1. AlAs, Al monovacancy: HSE (remark: v_Al(+1) can rearrange into a lower defect; v_Al can rearrange into a lower defect) ε(0/+) − Ev 0.08 eV, Ec − ε(0/+) 2.01 eV
2. GaAl3Sb4 (P-43m), Sb monovacancy, Δμ at the growth limit of lowest defect ΔHf: r²SCAN+rVV10 with HSE06 band edges defect formation energy at mid-gap 3.29 eV
3. MgIn2Sn(001) surface (P4mm), outermost layer In, subsurface Mg: r²SCAN work function 4.20 eV
4. Sr2Sn (Pnma), (001) surface, ending in Sr over Sn, from the bulk band edges: HSE electron affinity (EA) 1.99 eV